Simulation summary

compound	symmetry	functional	remark	formation energy [eV/atom]
Co6ZrSiGe5	P-6m2	r2SCAN	doubtful: it includes the strain energy of another functional's geometry	-0.25
orthorhombic GeAs2S2Te2	Imm2, #44	r2SCAN	-	0.05
trigonal Hg3Zn2CdS3Se3	P31m, #157	PET-OMAD-S (machine-learned potential)	-	-0.43
Ga5PSb4	R3m	SCAN	doubtful: it includes the strain energy of another functional's geometry	-0.15